{"compound": "BaAg12", "space_group": "No. 12", "system": "neutral interstitial silver, 26-atom simulation cell, Ba-rich chemical potentials", "method": "HSE", "remark": "doubtful: it includes the strain energy of another functional's geometry", "ΔEf [eV]": 1.36}
{"compound": "Ca2Ir4ZnP3", "space_group": "No. 115", "system": "neutral vacancy on the iridium sublattice (site 3 of 3), 30 atoms per supercell", "method": "r²SCAN", "mean outward NN displacement Δr around the defect [Å]": -0.178, "largest host-atom relaxation distance [Å]": 0.585}
{"compound": "Ca2Ag2Te2ICl", "space_group": "No. 12", "method": "rev-vdW-DF2", "formation energy per atom [eV/atom]": -1.26}
{"compound": "Hf5Se6Te4", "system": "bismuth dopant on a tellurium site (site 3 of 4) in a sheet, 1 out of 8", "method": "HSE", "theoretical E_gap (HOMO-LUMO) [eV]": 0.000}
{"compound": "TaV3Ga2C2", "space_group": "No. 156", "method": "r²SCAN", "theoretical band-gap energy [eV]": 0.00}
{"compound": "La2Co2Si", "space_group": "No. 166", "system": "neutral vacancy on the silicon sublattice, 35 atoms per supercell", "method": "DFT-LDA", "density of states N(E) averaged over approximately EF ± 0.4 eV [states/eV per atom]": 1.100}
{"compound": "Ti3Co2Au3", "space_group": "P-62m", "system": "Cd substituting for Au, 1 in 9", "method": "r²SCAN", "substitutional energy [eV]": 0.61}
{"compound": "rutile-type RuO2", "system": "silver dopant on a ruthenium site, 1 out of 8", "method": "GGA-PBEsol", "density of states N(E) averaged over approximately EF ± 0.4 eV [states/eV per atom]": 0.553}
{"compound": "L13 Pt3Cu", "system": "neutral copper-on-platinum antisite (next to 4 Cu and 8 Pt), 32-atom simulation cell, Cu-rich chemical potentials", "method": "GGA-PBEsol", "ΔEf [eV]": -0.10}
{"compound": "Hf2IrRhCo2Ga2", "space_group": "No. 115", "method": "PET-OMat-S (machine-learned potential)", "volume [Å^3/atom]": 14.9}
{"compound": "PdRh2PtAg2", "space_group": "No. 12", "method": "GGA-PBEsol", "formation energy per atom [eV/atom]": 0.11}
{"compound": "Sr5CaO6", "space_group": "C2/m", "system": "(010) surface, 5.4 Å film", "method": "HSE", "surface energy γ [J/m²]": 1.36}
{"compound": "TiS2", "space_group": "R3m", "system": "sheet, 5 layers", "method": "rev-vdW-DF2", "cleavage energy [J/m²]": 0.39}
{"compound": "Cs2ZnSnTe4", "space_group": "I-42m", "method": "DFT-LDA", "effective mass of electrons [m₀]": 0.33}
{"compound": "YScAu2Ge2", "space_group": "P3m1", "method": "HSE", "remark": "doubtful: it includes the strain energy of another functional's geometry", "formation energy per atom [eV/atom]": -0.87}
{"compound": "Lu4Rh7Ge6", "space_group": "No. 229", "system": "neutral interstitial rhodium, 34-atom host supercell, chemical potentials taken from the elemental phases", "method": "r²SCAN", "ΔEf [eV]": 2.58}